## InVO3 in Pmmn
DFT (r2SCAN) results
largest atomic moment: 0.75 μB

## monoclinic LiFeBO3
r2SCAN+U results
theoretical least direct gap: 3.00 eV

## Cs2As3 in Fmmm
hybrid DFT (HSE06) results
theoretical least direct gap: 1.00 eV

## SrCu6 in P-31m
DFT (r2SCAN) results
volume: 17.0 Å³/atom

## CaCdSn in P-62m
r2SCAN+rVV10 results
density: 5.77 g/cm³
energy above competing phases: 14 meV/atom
cohesive energy: 2.94 eV/atom
states at Fermi level: 0.102 per eV per atom

## BaFe2OSe2 in Pmmn
hybrid DFT (HSE06) results
theoretical least direct gap: 3.08 eV

## Cs2TlScF6 in P21/c
DFT (r2SCAN) results
energy of formation: -3.34 eV/atom

## Cu2Zn2Ga3P5 in I-4m2
hybrid DFT (HSE06) results
theoretical band gap: 0.37 eV

## AgCdI3 in Cc
DFT (LDA) results
volume: 34.8 Å³/atom

## Cs2ZnFe(CN)6 in Fm-3m
r2SCAN+rVV10 results
volume: 17.1 Å³/atom

## Pb2HgCl6 in P-1
r2SCAN+rVV10, under hydrostatic pressure results
bulk modulus under hydrostatic pressure: 17 GPa

## Rb3P in P63/mmc
DFT (PBE) results
energy of formation: -0.15 eV/atom

## FeAuF6 in I4/m
r2SCAN+U results
density: 4.65 g/cm³

## Na3ThCl7 in P63mc
r2SCAN+rVV10 results
net moment: 0.00 μB/atom

## MnFeO2(OH)2 in Fdd2
PBE+U results
remark: the magnetic order is undecided
net moment: 0.00 μB/atom

## K2Eu(CO3)2 in R-3m
DFT (r2SCAN) results
net moment: 0.64 μB/atom